- Sn$_2$Si$_5$C$_5$ (Cm, monoclinic): PBEsol volume 18.1 Å³ per atom
- SrAs2O6 (P-31m): MACE-MPA-0 (machine-learned potential) volume 13.0 Å³ per atom
- Ga3AlIn2N6 (P31m): MACE-MPA-0 (machine-learned potential) volume 12.8 Å³ per atom
- Al2AsSb (R3m): TPSS volume 26.5 Å³ per atom
- Nb$_2$CN (Amm2, orthorhombic): PET-MAD-S 1.6 (machine-learned potential) volume 11.2 Å³ per atom
- ordered YAl$_{0.5}$Ga$_{1.5}$N$_3$ (P1, triclinic): PET-OMat-S (machine-learned potential) volume 13.3 Å³ per atom
- NaSrP (P$\bar{6}$2m, hexagonal): r²SCAN+SOC volume 25.3 Å³ per atom
- Cu$_2$HfP$_2$ (P$\bar{3}$m1, trigonal): PBEsol volume 14.8 Å³ per atom